Simulation summary

Compound & Symmetry & Case & Functional & Result \\
\hline
trigonal ScNbS2Se2 & P3m1, trigonal & - & DFT-PBE & average DOS within approximately ±0.4 eV of the Fermi level 0.698 states/eV per atom \\
LiBa3N & P63/mmc & neutral Li vacancy, 30-atom cell & DFT (LDA) & average DOS within approximately ±0.4 eV of the Fermi level 0.852 states/eV per atom \\
tetragonal Fe2CoNi & P4/mmm, tetragonal & Zn substitutional on Co, doped with 25% zinc & DFT-PBE & average DOS within approximately ±0.4 eV of the Fermi level 1.104 states/eV per atom; spin polarization P close to the Fermi level -70.64 %; total spin magnetic moment of the cell 29.39 Bohr magnetons; maximum local spin moment 2.705 Bohr magnetons \\
trigonal GeSi4C & P3m1, trigonal & -2% biaxial strain in the (0001) plane, indexed on the ordered cell & DFT-PBE & average DOS within approximately ±0.4 eV of the Fermi level 0.146 states/eV per atom \\